We ran r²SCAN on Os12P24H (Pm) (without spin polarization) and found that its mean atomic volume is 14.5 Å³/atom.
We ran an optimally tuned hybrid with spin-orbit coupling on PtGe3O8 (P-421m) and found that its calculated band gap Eg is 3.94 eV.
When intermetallic Ba4Al9 (I4/mmm) (face: (0 0 1)) is calculated with r2SCAN, with faces that a learned potential relaxed and DFT didn't, the 5 nm particle formation energy from slabs optimized with a machine learning potential rather than DFT is 0.104 eV/atom.
When the magnesium beryllium indium telluride Mg7Be15In2Te24 (P1) is calculated with r²SCAN, the bulk modulus B is 46 GPa.